Calculated properties

formula & system & functional & remark & initial-state Zn 1s binding-energy shift (relative to its element's mean in the defect-free film) [eV] & initial-state Zn 1s binding-energy shift (relative to the same atom without the defect) [eV] \\
\hline
non-crystalline InGaZnO4 & Zn atom (bonded to 4 O; 3.29 Å from the defect) at an O vacancy (charge 0; the missing O was bonded to 2 In and 2 Ga; nearest metals In at 1.6 Å, Ga at 2.0 Å, Ga at 2.4 Å, In at 2.6 Å and Zn at 2.9 Å) & r²SCAN & not checked against measurements; a learned potential made the glass; with the core hole its sign may differ & 0.64 & 0.21 \\